Q: What does rVV10 give for Ba2YCu4O8 in Cmmm?
A: The spin moment at the Cu site is 0.00 Bohr magnetons.